Simulation summary

Pd$_{3}$Sc$_{2}$Mg [P4/mmm, tetragonal], neutral v$_{\mathrm{Sc}}$, 24 atoms per supercell, pure elements as reference
functional: PBEsol
remark: doubtful
E$_{f}$: 2.85 eV

Mo5Ru8Co [Cm], Pb substituting for Mo (next to 8 Mo and 4 Ru), 1 in 15
functional: r2SCAN+rVV10
mean density of states in a window of roughly ±0.4 eV centred on E$_{F}$: 0.921 states/eV per atom

RhCoP [P4/nmm], neutral P-on-Co antisite, 24-atom cell, from the pure elements
functional: LDA
remark: doubtful: it includes the strain energy of another functional's geometry
E$_{f}$: 2.52 eV

Ga$_{4}$NP$_{2}$Sb [P3m1, trigonal]
functional: r²SCAN
length of lattice vector a: 3.806 Å
cell length c: 12.66 Å

GaTa$_{2}$C MAX phase, Ge$_{\mathrm{Ga}}$, 1 out of 8
functional: HSE06
mean density of states in a window of roughly ±0.4 eV centred on E$_{F}$: 0.298 states/eV per atom

InGeS3, Zn substituting for In in a sheet, 1 in 8
functional: HSE06
remark: doubtful: the k-mesh, or the interpolation on it, may be too coarse
calculated largest energy gap near the Fermi level: 2.252 eV

Cu$_{2}$NiTi, slab model of the (001) surface, ~10 Å thick ({001} of the parent tetragonal lattice), outermost Cu replaced by Co
functional: vdW-DF-cx
mean density of states in a window of roughly ±0.2 eV centred on E$_{F}$: 0.624 states/eV per atom

stannite CdCu$_{2}$SiTe$_{4}$, Sc$_{\mathrm{Cd}}$, 1 out of 4
functional: r²SCAN
remark: doubtful: the moment doesn't fit the electron count, so bands are partly filled on this k-mesh
calculated largest energy gap near the Fermi level: 0.347 eV
calculated highest occupied to lowest unoccupied eigenvalue gap: 0.000 eV

AlAu$_{4}$(0 1 0) slab [Cmmm, orthorhombic], 14.6 Å slab
functional: r2SCAN+SOC
calculated energy gap: 0.00 eV
experimental value: bulk AlAu4 (P213): band gap 0 eV (a metal, no gap)

TlCr5Se8 [C2/m], neutral Tl interstitial, 28-atom cell, from the pure elements
functional: SCAN+rVV10
remark: doubtful: it includes the strain energy of another functional's geometry
E$_{f}$: 0.97 eV

Cu$_{7}$Co$_{7}$Ru$_{2}$ [P3m1, trigonal]
functional: HSE06
remark: doubtful: the cell isn't fully relaxed
formation energy per atom: 0.06 eV per atom

W$_{8}$V(1 0 0) slab [I4/mmm, tetragonal], 14.1 Å slab
functional: HISS
mean density of states in a window of roughly ±0.2 eV centred on E$_{F}$: 0.482 states/eV per atom

Pt$_{5}$Zr$_{3}$ [P4/mmm, tetragonal], Hf$_{\mathrm{Zr}}$ (14-fold site), 1 out of 12
functional: PBEsol
mean density of states in a window of roughly ±0.4 eV centred on E$_{F}$: 0.459 states/eV per atom

MoV$_{6}$(11$\bar{2}$0) slab [R$\bar{3}$, rhombohedral], 5.6 Å slab
functional: r2SCAN+SOC
surface energy per unit area: 3.16 J m-2

Heusler Co$_{2}$MnSi, Ca$_{\mathrm{Mn}}$, 1 out of 8
functional: HSE06
remark: doubtful: it includes the strain energy of another functional's geometry
substitutional energy: 3.21 eV

cerium gallate(0 0 1) slab [Pnma, orthorhombic], 5.4 Å slab
functional: PBEsol
magnetization M: 0.18 μ_B/atom

LaY2ScIn4 [R-3m]
functional: r²SCAN
length of lattice vector a: 5.313 Å
cell length c: 26.23 Å

ZnIr$_{3}$La$_{2}$Ge$_{4}$ [C222, orthorhombic], neutral v$_{\mathrm{Ge}}$ (site 1 of 3), simulation box of 30 atoms
functional: r²SCAN
average nearest-neighbor outward relaxation at the defect site: -0.677 Å
maximum displacement of a host atom from its unrelaxed position: 0.680 Å

Ta$_{2}$CSb$_{2}$ [R$\bar{3}$m, rhombohedral], two-dimensional crystal, 2 ML
functional: MS-B86bl
remark: doubtful
work function Φ: 4.35 eV

SnAg$_{2}$Se$_{3}$(0 1 0) slab [Cmc2$_{1}$, orthorhombic], 7.3 Å slab
functional: HSEsol
E$_{vac}$ − E$_{VBM}$: 6.02 eV

AlGeTe$_{3}$, neutral v$_{\mathrm{Al}}$ in a sheet, simulation box of 40 atoms
functional: r2SCAN+D3(BJ)
remark: doubtful
cell spin magnetic moment: 3 Bohr magnetons

AlCr$_{2}$VB$_{4}$ [Pmmm, orthorhombic], neutral N$_{\mathrm{i}}$, simulation box of 32 atoms
functional: r2SCAN+rVV10
mean density of states in a window of roughly ±0.4 eV centred on E$_{F}$: 0.330 states/eV per atom

Ru$_{6}$V$_{5}$Mg, slab model of the (001) surface, slab thickness ca. 13 Å, Miller indices {110} in the underlying cubic lattice, Ni substitution at the outermost Ru positions
functional: HSE06
mean density of states in a window of roughly ±0.2 eV centred on E$_{F}$: 0.418 states/eV per atom
spin polarisation of the electronic states near the Fermi level: 40.36 %
largest on-site spin moment: 2.390 Bohr magnetons

SnNi$_{5}$As$_{2}$(0 0 1) slab [Immm, orthorhombic], 16.7 Å slab
functional: MS-PBEl
mean density of states in a window of roughly ±0.2 eV centred on E$_{F}$: 0.619 states/eV per atom